Formula & Symmetry & System & Theory & Remark & Result \\
\hline
tetragonal Li$_{4}$OI$_{2}$ & I4/mmm & - & r2SCAN+rVV10 & - & atomic volume 18.3 Å3/atom \\
hexagonal NbCoRu & P6$_{3}$/mmc & - & r2SCAN meta-GGA & - & crystal density 10.24 g/cm³; formation energy with respect to competing phases 36 meV per atom; atomization energy per atom 5.99 eV per atom; density of states at the Fermi level 0.58 per eV per atom \\
tetragonal Li$_{2}$ZnF$_{4}$ & P4$_{1}$22 & - & PBE0 & - & formation energy from the elements -2.83 eV per atom \\
trigonal digallium trisulfide & P$\bar{3}$m1 & - & r2SCAN+rVV10 & - & exfoliation energy per unit area 18.2 meV/Å^2 \\
ScCo3Al2 & P-3m1 & - & r2SCAN meta-GGA & - & net magnetic moment μ 0.00 μB per atom \\
monoclinic Ba$_{7}$VO$_{2}$(O$_{2}$)$_{7}$ & Cm & - & PBE0 & the magnetic order is undecided & net magnetic moment μ 0.04 μB per atom \\
orthorhombic InAl$_{2}$P$_{3}$ & Imm2 & - & r2SCAN meta-GGA & - & formation energy from the elements -0.62 eV per atom \\
Li2CaSn4 & I4/mmm & (001) surface & the study of adsorption in HSE06+D4 (starting from r2SCAN's structures) & - & ΔE$_{ads}$(OH) at the HSE06-D4 level -1.28 eV; ΔE$_{ads}$ of O (HSE06-D4) -0.27 eV; HSE06-D4 adsorption energy of O relative to that of OH 1.01 eV \\